Calculated properties

compound  space group  case  theory  remark  result
trigonal Ti$_3$TaGa$_2$C$_2$  P3m1  Si on the C site (next to 6 Ti), 1/8 substitution  PBEsol  -  N(E) within ~0.4 eV of E$_F$ 0.388 states/eV per atom
(100)-oriented tetragonal ZrIn$_2$Al surface  I4/mmm  film thickness 4.1 Å  LDA  -  calculated bandgap energy 0.0 eV
chalcopyrite CuGaS$_2$  -  Ta on the Ga site, 1/8 substitution  PBEsol  -  substitution energy 1.6 eV
orthorhombic Co$_2$ZrGe$_2$  Fmmm  -  r2SCAN  -  Debye temperature Θ$_D$ from the average sound velocity 456.7 K
orthorhombic MnCu$_6$Ga  Amm2  -  optPBE-vdW  -  N(E) within ~0.4 eV of E$_F$ 0.418 states/eV per atom; largest local magnetic moment (spin contribution) 3.533 μ_B
orthorhombic Al$_6$P$_5$As  C222  N on the As site, 1/6 substitution  r2SCANh  -  calculated maximum gap around the Fermi energy 2.284 eV; calculated electronic gap between occupied and empty levels 2.284 eV
GeSc2Te4  I-4m2  -  SCAN  doubtful: it includes the strain energy of another functional's geometry  formation energy -0.9 eV atom⁻¹
Ga4TeSeS2  Pm  sheet, 1 layer  r2SCAN+D3(BJ)-ATM  doubtful  VBM depth below vacuum 5.5 eV
monoclinic Sb$_2$AsS$_2$  C2/m  Ag on the Sb site (3-fold site), 1/12 substitution  vdW-DF-cx  -  calculated electronic gap between occupied and empty levels 0.000 eV
monoclinic RhCuSe$_4$  P2/m  Mn on the Cu site, 1/4 substitution  PET-OMat-S (machine-learned potential)  -  substitution energy -0.5 eV
trigonal RhAuSn$_2$  P-3m1  Ru on the Rh site, 1/9 substitution  HSE06  doubtful: it includes the strain energy of another functional's geometry  substitution energy 1.1 eV
tetragonal CaMg$_2$Y$_3$  P4/mmm  -  SG4  -  N(E) within ~0.4 eV of E$_F$ 1.162 states/eV per atom